{"formula": "Fe4Co5Pt", "sg": "Cmmm", "case": "-1% uniaxial strain along [001]", "xc": "PBEsol", "density of states within about 0.2 eV of the Fermi energy [states/eV per atom]": 0.969, "spin polarisation in the vicinity of the Fermi level [%]": -64.03, "largest atomic spin magnetic moment [μB]": 2.579, "total energy per atom referenced to zero strain [meV/atom]": 0.828, "uniaxial normal stress (compression negative) [GPa]": -2.067}
{"formula": "CdCuPF", "sg": "P-6m2", "xc": "LDA", "density of states within about 0.2 eV of the Fermi energy [states/eV per atom]": 0.244, "mean magnitude of the group velocity on the Fermi surface [10⁵ m/s]": 6.786}
{"formula": "Ni4GeSi3", "sg": "R3", "xc": "PBEsol", "density of states within about 0.2 eV of the Fermi energy [states/eV per atom]": 0.360}
{"formula": "Zn2SSe", "sg": "R-3m", "xc": "PBEsol", "density of states within about 0.2 eV of the Fermi energy [states/eV per atom]": 0.227, "mean magnitude of the group velocity on the Fermi surface [10⁵ m/s]": 4.092}
{"formula": "trigonal barium disilicide", "sg": "P-3m1", "case": "+4.5% shear strain between [11-20] and [0001]", "xc": "WC", "density of states within about 0.2 eV of the Fermi energy [states/eV per atom]": 0.373, "total energy per atom referenced to zero strain [meV/atom]": 8.310, "shear stress component [GPa]": 2.386}
{"formula": "SnReS4", "sg": "P-6m2", "xc": "rev-vdW-DF2", "density of states within about 0.2 eV of the Fermi energy [states/eV per atom]": 0.384}
{"formula": "CoNi3Ge2Si2", "sg": "Pm", "case": "+4.5% biaxial strain in the (001) plane, other dimensions held", "xc": "PBE+rVV10L", "density of states within about 0.2 eV of the Fermi energy [states/eV per atom]": 0.332}
{"formula": "cubic perovskite SrNbO3", "sg": "Pm-3m", "case": "-3% uniaxial strain along [001]", "xc": "PBEsol", "density of states within about 0.2 eV of the Fermi energy [states/eV per atom]": 0.228, "total energy per atom referenced to zero strain [meV/atom]": 13.99, "uniaxial normal stress (compression negative) [GPa]": -11.81}
{"formula": "Sn2GeGa5", "sg": "P3m1", "xc": "PBEsol", "density of states within about 0.2 eV of the Fermi energy [states/eV per atom]": 0.435}
{"formula": "CoAl3", "sg": "Pm-3m", "case": "+1.5% uniaxial strain along [111]", "xc": "PBE", "density of states within about 0.2 eV of the Fermi energy [states/eV per atom]": 0.375, "mean magnitude of the group velocity on the Fermi surface [10⁵ m/s]": 5.449, "total energy per atom referenced to zero strain [meV/atom]": 1.585, "uniaxial normal stress (compression negative) [GPa]": 2.314}
{"formula": "iron(II) chromate (FeCrO4)", "case": "nanosheet, +1.5% uniaxial strain in its plane, at right angles to a shortest lattice vector", "xc": "PBE", "density of states within about 0.2 eV of the Fermi energy [states/eV per atom]": 1.028, "spin polarisation in the vicinity of the Fermi level [%]": -20.00, "largest atomic spin magnetic moment [μB]": 2.100, "total energy per atom referenced to zero strain [meV/atom]": 1.355, "uniaxial stress as force per unit width (positive for tension) [N/m]": 1.203}
{"formula": "hafnium disulfide (HfS2)", "sg": "P63/mmc", "xc": "vdW-DF-C09", "remark": "doubtful", "density of states within about 0.2 eV of the Fermi energy [states/eV per atom]": 0.136}
{"formula": "CrNiTe2", "sg": "P-3m1", "case": "-1.5% uniaxial strain along [11-20]", "xc": "PBEsol", "density of states within about 0.2 eV of the Fermi energy [states/eV per atom]": 0.634, "mean magnitude of the group velocity on the Fermi surface [10⁵ m/s]": 3.925, "spin polarisation in the vicinity of the Fermi level [%]": 35.82, "largest atomic spin magnetic moment [μB]": 2.797, "total energy per atom referenced to zero strain [meV/atom]": 1.115, "uniaxial normal stress (compression negative) [GPa]": -1.299}
{"formula": "TiV", "sg": "Pm-3m", "xc": "MS2", "remark": "doubtful", "density of states within about 0.2 eV of the Fermi energy [states/eV per atom]": 2.230, "mean magnitude of the group velocity on the Fermi surface [10⁵ m/s]": 3.063, "energy relative to the P-6m2 phase [meV/atom]": -61.17}
{"formula": "MgMo4Al", "sg": "C2/m", "case": "+1.2% biaxial strain in the (001) plane", "xc": "PBE", "density of states within about 0.2 eV of the Fermi energy [states/eV per atom]": 0.777}
{"formula": "HfTiVN3", "sg": "P3m1", "xc": "PBEsol", "remark": "doubtful", "density of states within about 0.2 eV of the Fermi energy [states/eV per atom]": 0.502}
{"formula": "TiNbN2", "sg": "P4/mmm", "case": "+1.5% shear strain between [110] and [001]", "xc": "PBEsol", "density of states within about 0.2 eV of the Fermi energy [states/eV per atom]": 0.463, "mean magnitude of the group velocity on the Fermi surface [10⁵ m/s]": 7.679, "total energy per atom referenced to zero strain [meV/atom]": 1.023, "shear stress component [GPa]": 2.156}
{"formula": "TaWS2Se2", "sg": "P3m1", "case": "-3% biaxial strain in the (0001) plane", "xc": "WC", "density of states within about 0.2 eV of the Fermi energy [states/eV per atom]": 0.464}
{"formula": "LiCd", "sg": "Fd-3m", "case": "on the lattice of LiAl", "xc": "PBEsol", "density of states within about 0.2 eV of the Fermi energy [states/eV per atom]": 0.294, "mean magnitude of the group velocity on the Fermi surface [10⁵ m/s]": 11.04, "Hill shear modulus [GPa]": 21.90, "Hill Young's modulus EH [GPa]": 59.95, "elastic modulus C11 [GPa]": 84.87, "elastic modulus C12 [GPa]": 71.60}
{"formula": "TaAl", "sg": "Cmmm", "xc": "AM05", "density of states within about 0.2 eV of the Fermi energy [states/eV per atom]": 0.366, "mean magnitude of the group velocity on the Fermi surface [10⁵ m/s]": 5.685}
{"formula": "Fe2CoCu", "sg": "P2/m", "case": "+3.6% biaxial strain in the (001) plane, other dimensions held", "xc": "LDA", "density of states within about 0.2 eV of the Fermi energy [states/eV per atom]": 0.911, "mean magnitude of the group velocity on the Fermi surface [10⁵ m/s]": 2.899, "spin polarisation in the vicinity of the Fermi level [%]": -61.30, "largest atomic spin magnetic moment [μB]": 2.652, "total energy per atom referenced to zero strain [meV/atom]": 39.16, "average in-plane normal stress (+ tensile, − compressive) [GPa]": 14.63}
{"formula": "Ni2AlFe", "sg": "P4/mmm", "xc": "PBE", "density of states within about 0.2 eV of the Fermi energy [states/eV per atom]": 0.805, "mean magnitude of the group velocity on the Fermi surface [10⁵ m/s]": 3.144, "spin polarisation in the vicinity of the Fermi level [%]": -51.59, "largest atomic spin magnetic moment [μB]": 2.771}
{"formula": "Fe2CoNi", "sg": "P-6m2", "case": "-1% biaxial strain in the (11-20) plane", "xc": "PBEsol", "density of states within about 0.2 eV of the Fermi energy [states/eV per atom]": 1.472, "mean magnitude of the group velocity on the Fermi surface [10⁵ m/s]": 2.183, "spin polarisation in the vicinity of the Fermi level [%]": 7.94, "largest atomic spin magnetic moment [μB]": 1.952, "total energy per atom referenced to zero strain [meV/atom]": 1.745, "average in-plane normal stress (+ tensile, − compressive) [GPa]": -2.545}
{"formula": "Ba2RuSnO6", "sg": "C2/m", "case": "on the lattice of Sr2RuSnO6", "xc": "r2SCAN", "density of states within about 0.2 eV of the Fermi energy [states/eV per atom]": 0.370, "spin polarisation in the vicinity of the Fermi level [%]": -98.78, "largest atomic spin magnetic moment [μB]": 1.414}